Simulation summary

At the r²SCAN+rVV10 level, the band of the bend of OH bonded to Si (mixed with the Si-O stretch of OH bonded to Si; motion of the slab's own bonds; the lower in wavenumber of 2 such; 4 modes per cell) at the reacting site before the step O-MoOCl3* + NH3 → O-MoOCl2(NH2)* + HCl (earlier: MoOCl4 binds at O-H and loses Cl as HCl) on hydroxylated (101) face of α-cristobalite SiO2 with 4.9 OH nm⁻² present as single silanols (1.6 nm² cell) (remark: such values missed their lab check in r2SCAN+rVV10) shows a harmonic vibrational frequency (intensity-weighted average) of 888 1/cm.